With PBEsol+SOC, we obtain for Sc$_{4}$FeCo$_{3}$ (No. 139) a D(E) averaged from about 0.2 eV below to about 0.2 eV above E$_{F}$ of 0.614 states/eV per atom.

With r2SCAN+rVV10, we obtain for a (010)-oriented surface of Ir$_{2}$Sn$_{3}$ (No. 15) (film thickness 12.0 Å) a D(E) averaged from about 0.2 eV below to about 0.2 eV above E$_{F}$ of 0.346 states/eV per atom.

With HISS+SOC, we obtain for the (100) surface of Pt4Ag (I4/m) (9.4 Å film) a D(E) averaged from about 0.2 eV below to about 0.2 eV above E$_{F}$ of 0.719 states/eV per atom.

With r2SCAN, we obtain for a (100)-oriented surface of ScNiP (No. 62) (film thickness 9.4 Å) a D(E) averaged from about 0.2 eV below to about 0.2 eV above E$_{F}$ of 0.539 states/eV per atom.